Calculated properties

| formula | system | functional | remark | result |
|---|---|---|---|---|
| bare MgO(100) surface | surface Mg atom (bonded to 4 O, and to F of the adsorbate; 0.1 Å below the adsorbate-free surface's top heavy atom) beside reacted hexafluorobutadiene (split into C4F5 (on Mg and O) and F (on Mg)), coverage 0.71 per nm² | HSE06 ΔSCF on r2SCAN+rVV10 geometries | its lab check passed, but had no case like this; other products may be lower | ΔEB(Mg 2p3/2) relative to the substrate line 1.25 eV |
| β-Si3N4(0001) with 6.0 OH and 6.0 NH per nm² | Mg atom (bonded to 10 C, and to O of the surface) of intact adsorbed MgCp2, coverage 0.67 per nm² | PBEsol ΔSCF on r2SCAN+rVV10 geometries | not checked against measurements; the surface is metastable, as it has a lower form | Mg 2p3/2 core-level binding-energy shift relative to Mg with 10 C neighbours in gaseous bis(cyclopentadienyl)magnesium -0.33 eV |